Computed values

[PBE+D3(BJ)] BiSbTe3 (C2/m), sheet, 2 layers: electron affinity (EA) = 4.3 eV
[PBE+D3(BJ)] beta-InSe (P63/mmc), freestanding sheet, 3-layer: mean nearest-neighbour distance = 2.663 Å, thickness d from the bottommost to the topmost atom = 22.13 Å, mean interlayer d-spacing = 8.373 Å
[PET-OMat-S+D3(BJ) (machine-learned potential)] hexagonal WSTe (P63mc), freestanding sheet, 3-layer: cleavage energy E_cl = 0.7 J/m^2
[GGA-PBEsol] epsilon-Ag3Sn (Pmmn), (100) surface, 7.2 Å film: E_surf = 0.8 J/m^2
[GGA-PBEsol] rhombohedral Sn3GeO8 (R-3), neutral tin vacancy (V_Sn), 24-atom supercell: total spin moment m_s of the cell = 3.999 μ_B, largest single-site spin moment (m_max) = 0.493 μ_B
[WC] orthorhombic Ga3As2Sb (Imm2) (remark: doubtful: the gap is so narrow that the bands may be crossed or inverted): theoretical bandgap = 0.0 eV
[r²SCAN] ZrTi3N4 (Cmmm), neutral B interstitial, 32-atom cell: DOS within ~0.4 eV of E_F = 0.364 states/eV per atom
[GFN1-xTB (tight binding)] monoclinic Sn2SiGe7C10 (C2): B_0 = 166 GPa
[GGA-PBEsol] rhombohedral AlIn4N2Sb3 (R3m), (11-20)-oriented surface, film 6.2 angstroms in thickness: electron affinity (EA) = 4.6 eV
[GGA-PBEsol] BaSrCuO3 (Imm2), (010) surface, 8.1 Å film: E_surf = 0.8 J/m^2
[r²SCAN] zincite (ZnO), (10-10)-oriented surface, film 11.4 angstroms in thickness: theoretical bandgap = 1.3 eV [lab value: bulk ZnO (P63mc): band gap 3.2 eV (300 K)]
[GGA-PBEsol] ferroelectric orthorhombic HfO2, niobium on the hafnium site (Nb_Hf), doped with 25% niobium: total spin moment m_s of the cell = 1 μ_B, largest single-site spin moment (m_max) = 0.682 μ_B
[DFT-LDA] Au (Fm-3m), (111) surface, 16.8 Å film: vacuum work function = 5.5 eV [lab value: work function 5.31 eV (fcc, (111) face)]
[BLYP] SnSrO2, freestanding sheet (remark: doubtful): theoretical bandgap = 1.9 eV
[GGA-PBE] orthorhombic NiPtV (Imm2), (010)-oriented surface, film 7.3 angstroms in thickness: mean nearest-neighbour distance = 2.509 Å, geometric slab thickness excluding atomic radii = 5.522 Å, shortest nearest-neighbor distance = 2.479 Å
[GGA-PBE] Sn2CGe (P63mc), (10-10) surface, 6.8 Å film (remark: doubtful: it includes the strain energy of another functional's geometry): E_surf = 0.5 J/m^2
[GGA-PBEsol] tetragonal Zn3CdPt3Li (P-4m2), sodium on the lithium site (Na_Li), substitution level 1/4: a-axis length = 3.799 Å, c = 8.154 Å, ⟨d_NN⟩ (dopant site, 12-fold coordination) = 2.762 Å, relative change in volume per atom = 1.205 %
[r2SCAN+rVV10] Fe4Pt5Ni7 (Cmm2), Ir substituting for Pt (site 4 of 4), 20% Ir (remark: doubtful): total spin moment m_s of the cell = 21.17 μ_B
[MACE-MPA-0 (machine-learned potential)] tetragonal Al2BiLaO6 (I-42m), neutral lanthanum vacancy (V_La), 40-atom simulation cell, with respect to the elemental phases: E_f = 10.5 eV
[GGA-PBE] cubic Ga3Lu (Pm-3m): DOS within ~0.2 eV of E_F = 0.384 states/eV per atom
[GGA-PBE] monoclinic Cr5W2 (C2/m), (110)-oriented surface, film 4.0 angstroms in thickness (remark: doubtful): vacuum work function = 4.0 eV
[r2SCAN+SOC] rhombohedral Nb2CN (R-3m), titanium on the niobium site (Ti_Nb), doped with 25% titanium: DOS within ~0.4 eV of E_F = 0.331 states/eV per atom
[r²SCAN] tetragonal Cu2Co (I4/mmm), (100)-oriented surface, film 4.9 angstroms in thickness (remark: doubtful: it includes the strain energy of another functional's geometry): E_surf = 2.0 J/m^2
[r²SCAN] hexagonal RuAg (P-6m2), (11-20)-oriented surface, film 5.4 angstroms in thickness: DOS within ~0.2 eV of E_F = 1.128 states/eV per atom
[GGA-PBE] monoclinic AlIn2Cu3O6 (C2/m), (100)-oriented surface, film 21.4 angstroms in thickness: E_surf = 1.6 J/m^2
[GGA-PBEsol] anatase-type ZrO2 (I41/amd), (001)-oriented surface, film 13.3 angstroms in thickness: mean nearest-neighbour distance = 2.066 Å, geometric slab thickness excluding atomic radii = 11.65 Å, shortest nearest-neighbor distance = 2.060 Å
[LAK] zinc blende AlN, (110)-oriented surface, film 9.3 angstroms in thickness: theoretical bandgap = 3.2 eV [lab value: bulk AlN (zincblende, F-43m): band gap 5.34 eV]
[SevenNet-0 (machine-learned potential)] hexagonal Co2Fe (P-6m2), (11-20)-oriented surface, film 3.7 angstroms in thickness: E_surf = 2.2 J/m^2
[GGA-PBEsol] alpha-cristobalite SiO2 (P41212), (001)-oriented surface, film 21.1 angstroms in thickness: electron affinity (EA) = 4.2 eV [lab value: SiO2 (phase not stated): electron affinity 0.9 eV]
[GGA-PBEsol] Ga3P2As (P3m1): formation enthalpy = -0.4 eV/atom
[GGA-PBE] monoclinic Ta2O5 (P2/m): a-axis length = 3.871 Å, length of lattice vector b = 3.891 Å, c = 6.853 Å
[GGA-PBEsol] monoclinic Sn2GeSiO8 (P2/m), neutral tin vacancy (V_Sn), 48-atom supercell: mean radial shift ⟨Δr⟩ of the defect's first neighbours (negative if inward) = 0.016 Å, displacement d_max of the most displaced host atom = 0.195 Å